Simulation summary

Formula & Case & Method & Remark & Result \\
\hline
thermal TiSi ALD on Si-terminated TiSi(210) (b < c < a) using a Ti(C₆H₆)₂/SiH₃N(CH₃)₂ pulse sequence & doses: 10 Pa for 2 s then 100 Pa for 10 s, with 5 s purges & a mean-field microkinetic model on rev-vdW-DF2 (worse than guessing on published processes) & this model missed its lab check; the model has no sink for the precursor's carbon, so any that stays limits growth; no growth of TiSi, with solid C favoured; that may be false, as this functional puts deposition too far uphill; not yet steady & net Si growth per cycle (400 °C) 0.00 atoms/nm²; net Ti growth per cycle (400 °C) 0.00 atoms/nm² \\
thermal ALD of TiSi2 on Si/Ti-terminated C54-TiSi2(131) (axes a < b < c) from TiCpCl3, then Si3H8 & doses: 10 Pa for 2 s then 100 Pa for 10 s, with 5 s purges & a mean-field microkinetic model on r²SCAN+rVV10//rev-vdW-DF2 (worse than guessing on published processes) & this model missed its lab check; the model has no sink for the precursor's carbon, so any that stays limits growth; saturation is unsure, as dense layers rebuild the surface; no growth of TiSi2, with solid SiC favoured; that may be false, as this functional puts deposition too far uphill; not yet steady & net Si growth per cycle (400 °C) 0.00 atoms/nm²; net Ti growth per cycle (400 °C) 0.00 atoms/nm² \\
thermal ALD growth of Ti₅Si₃ on Si,Ti-terminated Ti₅Si₃ (0001) with Ti(CH₃CH(CH₃)O)4 as the first reactant and Si₂H₆ as the second & doses: 10 Pa for 2 s then 100 Pa for 10 s, with 5 s purges & a mean-field microkinetic model on rev-vdW-DF2 (worse than guessing on published processes) & this model missed its lab check; the model has no sink for the precursor's carbon, so any that stays limits growth; no growth of Ti5Si3, with solid TiO favoured; that may be false, as this functional puts deposition too far uphill & net Si growth per cycle (100 °C) 0.00 atoms/nm²; net Ti growth per cycle (100 °C) 0.00 atoms/nm² \\
thermal ALD of ZrSi2 on Si-terminated ZrSi2(021) (axes c < a < b) from ZrCp2Cl2, then SiH3N(CH3)2 & doses: 10 Pa for 2 s then 100 Pa for 10 s, with 5 s purges & a mean-field microkinetic model on rev-vdW-DF2 (worse than guessing on published processes) & this model missed its lab check; the model has no sink for the precursor's carbon, so any that stays limits growth; no growth of ZrSi2, with solid C favoured; that may be false, as this functional puts deposition too far uphill & net Si growth per cycle (400 °C) 0.00 atoms/nm²; net Zr growth per cycle (400 °C) 0.00 atoms/nm² \\